| compound | space group | functional | result |
|---|---|---|---|
| SnSiSe4 | P-42c | r2SCAN+rVV10 | effective mass of holes in the a–b plane 3.1 m_e; c-axis hole mass mh,c 1.9 m_e |
| Ga2AlCrO6 | #146 | r2SCAN+U | effective mass of holes in the a–b plane 7.2 m_e; c-axis hole mass mh,c 6.8 m_e |
| Ca2NbO3N | #36 | DFT-r2SCAN | c-axis hole mass mh,c 3.2 m_e; hole effective mass along the b axis 5.8 m_e; mh* along a 17 m_e |
| Ac3Al2MoO9 | #164 | r2SCAN+U | effective mass of holes in the a–b plane 2.4 m_e |
| Ca2MgSb2 | #36 | r2SCAN+rVV10 | c-axis hole mass mh,c 0.19 m_e; hole effective mass along the b axis 0.81 m_e; mh* along a 0.99 m_e |
| BaPbCu2F8 | #97 | DFT-r2SCAN | effective mass of holes in the a–b plane 6.7 m_e |
| K2Ca2USe6 | #12 | r2SCAN+rVV10 | mh* at 16° from [101] 2.1 m_e; hole effective mass along the b axis 2.1 m_e; mh* at 10° from [10−1] 5.8 m_e |
| KCe(CO3)(PO4) | #4 | DFT-r2SCAN | mh* along a 4.0 m_e |
| ZnF2·2H2O | C2/m | r2SCAN+rVV10 | mh* at 26° from [101] 1.7 m_e; hole effective mass along the b axis 2.4 m_e; mh* at 12° from [10−1] 7.3 m_e |
| Ca2PoF2 | I4/mmm | DFT-r2SCAN | effective mass of holes in the a–b plane 0.29 m_e |
| LiPdInF6 | #102 | DFT-r2SCAN | effective mass of holes in the a–b plane 20 m_e |
| BaAu2F8 | #82 | DFT-r2SCAN | effective mass of holes in the a–b plane 37 m_e; c-axis hole mass mh,c 40 m_e |
| Na4P4O8N4H4·2H2O | #15 | DFT-r2SCAN | hole effective mass along the b axis 28 m_e; effective mass of holes normal to the (100) plane 32 m_e |
| Ba2SiTe2Se2 | #11 | r2SCAN+rVV10 | hole effective mass along the b axis 0.34 m_e; mh at 2° to the (001) plane normal 1.2 m_e; hole effective mass mh* at 2° from [100] 1.8 m_e |
| Na2Nb2O5Cl2 | #139 | DFT-r2SCAN | effective mass of holes in the a–b plane 1.1 m_e |
| K2CaMgBi2 | #115 | r2SCAN+rVV10 | effective mass of holes in the a–b plane 1.0 m_e |
| CsSrRuCl6 | #149 | r2SCAN+rVV10 | effective mass of holes in the a–b plane 18 m_e |
| Tl3ZnMn2F9 | P-3m1 | r2SCAN+U | effective mass of holes in the a–b plane 15 m_e |
| SrCa5Te6 | #12 | r2SCAN+rVV10 | mh* at 7° from [101] 0.60 m_e; effective hole mass at right angles to that direction 0.61 m_e |
| Li5CoH8 | #65 | DFT-r2SCAN | c-axis hole mass mh,c 5.1 m_e; mh* along a 5.4 m_e; hole effective mass along the b axis 7.5 m_e |
| YPdScSe3 | #63 | DFT-r2SCAN | c-axis hole mass mh,c 0.27 m_e; hole effective mass along the b axis 2.1 m_e; mh* along a 2.4 m_e |
| Pb3Zn3WO6(PO4)2 | P321 | DFT-r2SCAN | effective mass of holes in the a–b plane 11 m_e; c-axis hole mass mh,c 4.4 m_e |
| TlInP2S7 | #5 | r2SCAN+rVV10 | hole effective mass along the b axis 0.83 m_e; valence-band hole effective mass at an angle of 2° to c 1.6 m_e; hole effective mass at 2° from the a* axis 3.9 m_e |
| TlCd3(CO3)4 | #155 | DFT-r2SCAN | effective mass of holes in the a–b plane 4.0 m_e; c-axis hole mass mh,c 3.9 m_e |